* (100)-oriented molybdenum with 7.6 × 10¹⁴ sulfur atoms/cm² added to its bare surface, recoil ejection of S from the surface, kick along the outward normal to the S atom, which has 5 S-Mo bonds to the surface and is outermost, 0.79 nm² cell at 0 K: RPBE on r2SCAN geometries (remark: the same calculation in r2SCAN missed its lab check on differences between elements' cohesive energies) single-point removal energy of neutral S with no geometry optimization 4.97 eV
* reconstructed bare monoclinic HfO₂(001), then sulfur-substituted (S for O, 11.4 per 100 Å²), recoil ejection of Hf from the surface, kick along the outward normal to the Hf atom, which has 2 Hf-O and 5 Hf-S bonds to the surface and lies 1.36 Å below the highest atom, 1.06 nm² cell at 0 K: RPBE on r2SCAN geometries (remark: not checked against measurements) single-point removal energy of neutral Hf with no geometry optimization 15.88 eV
* H/Si(110) (initially one H atop each surface Si) with 0.8 × 10¹⁴ cm⁻² of the H replaced by F, recoil ejection of SiF from the surface, kick along the outward normal to the group SiF as a whole, which has 3 Si-Si bonds to the surface and whose Si lies 1.31 Å below the highest atom, 1.25 nm² cell at 0 K: r2SCAN+rVV10 on r2SCAN geometries (remark: the same calculation in r2SCAN missed its lab check on differences between elements' cohesive energies) rigid separation energy of neutral SiF from the surface (no atoms relaxed) 6.81 eV